Calculated properties

With a learned potential, which relaxed it where DFT didn't, we obtain for Mn2OF2 (space group I-42d) an equilibrium volume predicted by a machine-learned interatomic potential of 12.15 A^3/atom, a MLIP formation energy of the MLIP-relaxed structure of -2.560 eV per atom and a MLIP E_hull (MLIP-relaxed structure) of 48 meV/atom.
With a learned potential, which relaxed it where DFT didn't, we obtain for KYVO4 (space group P4/nmm) an equilibrium volume predicted by a machine-learned interatomic potential of 13.23 A^3/atom, a MLIP formation energy of the MLIP-relaxed structure of -2.968 eV per atom and a MLIP E_hull (MLIP-relaxed structure) of 56 meV/atom.
With a learned potential, which relaxed it where DFT didn't, we obtain for WMoOsB (space group P3m1) an equilibrium volume predicted by a machine-learned interatomic potential of 13.01 A^3/atom, a MLIP formation energy of the MLIP-relaxed structure of 0.122 eV per atom and a MLIP E_hull (MLIP-relaxed structure) of 388 meV/atom.
Calculations on CaU2N4 (space group P2/c) with the learned potential PET-OMATPES, at its own relaxed structure and not DFT's yield an equilibrium volume predicted by a machine-learned interatomic potential of 17.44 A^3/atom, a MLIP formation energy of the MLIP-relaxed structure of -1.506 eV per atom and a MLIP E_hull (MLIP-relaxed structure) of 110 meV/atom.